First-principles data

Hf2ZrTaW4Si4 (Aem2), 2/2 SL by r²SCAN -> ΔEf -0.41 eV atom⁻¹